interstitial H near the interface of SiO2 on 4H-SiC(1-100) (1.7 Å into the amorphous SiO2 from interface 1, bonded to 1 O at charge +1, bonded to 1 O at charge -1) was studied in HSE06 hybrid DFT (remark: one site in one model), where its net spin polarization N↑ − N↓ in charge state +1 equals 0.00 μB, its d_min of the H atom (bond to O, q = +1) equals 0.999 Å and its IAO partial charge on H (charge state +1) equals 0.40 e.
Within HSE06 hybrid DFT, V_O near the interface of orthorhombic Hf0.5Zr0.5O2 with its (100) face on amorphous Al2O3 (site in the amorphous Al2O3 film, 5.1 Å off interface 1, CN = 3 (Al)) (remark: one site in one model) is found to have a net spin polarization N↑ − N↓ in charge state +2 of 0.00 μB and a d_min(Al–Al) across the vacancy, q = +2 of 3.15 Å.
As substituting for Ga near the interface of Al2O3 on In0.5Ga0.5As(110) (0.9 Å from interface 2 toward the In0.5Ga0.5As bulk, bottom (110) In0.5Ga0.5As/Al2O3 boundary, bonds to 3 As + 1 O) was studied in HSE06 hybrid DFT (remark: one site in one model), where its net spin polarization N↑ − N↓ in charge state 0 equals 0.00 μB, its minimum bond length at the As atom (As–As bond), charge state 0 equals 2.449 Å and its IAO partial charge on As (charge state 0) equals 0.18 e.
Within HSE06 hybrid DFT, Hf on Si's site near the interface of monoclinic HfO2(001) on amorphous SiO2 (1.6 Å into the amorphous SiO2 from interface 2, at a site bonded to 4 O) (remark: one site in one model; its depth differs with its charge) is found to have a net spin polarization N↑ − N↓ in charge state +1 of 1 μB, a d_min of the Hf atom (bond to O, q = +1) of 1.866 Å, an IAO partial charge on Hf (charge state +1) of 1.71 e and a peak single-atom spin from Hirshfeld population analysis, on O, in the +1 charge state of 0.86 μB.
Within HSE06 hybrid DFT, N_O point defect close to the interface of amorphous SiO2 on amorphous InGaZnO4 (at a depth of 1.3 Å in amorphous SiO2 from interface 1, with 2 Si and 1 Zn nearest neighbors) (remark: one site in one model) is found to have a net spin polarization N↑ − N↓ in charge state +1 of 0.00 μB, a d_min of the N atom (bond to O, q = +1) of 1.550 Å and an IAO partial charge on N (charge state +1) of -0.75 e.
Within HSE06+D3(BJ), a near-interface W vacancy in the amorphous HfO2/monolayer WS2 stack (depth 3.1 Å in the WS2 monolayer from interface 2, 6 S neighbours) (remark: one site in one model; the carrier is trapped on other atoms nearby) is found to have a net spin polarization N↑ − N↓ in charge state -2 of 2 μB, a d_min(S–S) across the vacancy, q = -2 of 3.06 Å and a peak single-atom spin from Hirshfeld population analysis, on W, in the -2 charge state of 0.28 μB.
Within HSE06 hybrid DFT, C on N's site with added H near the interface of SiO2 on the polar faces of GaN (3.9 Å inside GaN from interface 1, SiO2/GaN on the (0001) Ga face) (remark: one site in one model) is found to have a net spin polarization N↑ − N↓ in charge state +1 of 1 μB and a peak single-atom spin from Hirshfeld population analysis, on C, in the +1 charge state of 0.41 μB.
Within HSE06 hybrid DFT, O-deficient site (V_O) with 2 H added, close to the a-ZrO2/a-Al2O3 interface (at a depth of 0.1 Å in amorphous Al2O3 from interface 1) (remark: one site in one model) is found to have a net spin polarization N↑ − N↓ in charge state +2 of 0.00 μB.
an N dangling bond (backed by two Si) with O in place of the N near the interface of Si3N4 on the polar faces of GaN (2.5 Å into the amorphous Si3N4 from interface 2, the N face, (000-1), of GaN against Si3N4) was studied in HSE06 hybrid DFT (remark: one site in one model), where its net spin polarization N↑ − N↓ in charge state +1 equals 1 μB, its d_min of the O atom (bond to Si, q = +1) equals 1.607 Å, its IAO partial charge on O (charge state +1) equals -0.78 e and its peak single-atom spin from Hirshfeld population analysis, on O, in the +1 charge state equals 0.43 μB.
Within HSE06+D3(BJ), interstitially incorporated H close to where an amorphous SiO2 film meets a single layer of MoS2 (0.4 Å inside 1L MoS2 from interface #2, 1 O neighbours at charge +1, 1 S neighbours at charge -1) (remark: one site in one model) is found to have a net spin polarization N↑ − N↓ in charge state -1 of 0.00 μB, a d_min of the H atom (bond to S, q = -1) of 1.394 Å and an IAO partial charge on H (charge state -1) of 0.02 e.
magnesium substituting for gallium together with added hydrogen near the amorphous HfO2/amorphous InGaZnO4 interface (at a depth of 3.1 Å in amorphous InGaZnO4 from interface 1) was studied in HSE06 hybrid DFT (remark: one site in one model; its depth differs with its charge), where its net spin polarization N↑ − N↓ in charge state +2 equals 0.00 μB.
Within HSE06 hybrid DFT, an H interstitial near the Al2O3/Al0.25Ga0.75N(0001) interface (4.8 Å into amorphous Al2O3 from interface 1, Ga face (0001) of Al0.25Ga0.75N against Al2O3, bonded to 1 O at charge +1 and to 1 Al at charge -1) (remark: one site in one model) is found to have a net spin polarization N↑ − N↓ in charge state -1 of 0.00 μB, a d_min of the H atom (bond to Al, q = -1) of 1.616 Å and an IAO partial charge on H (charge state -1) of -0.26 e.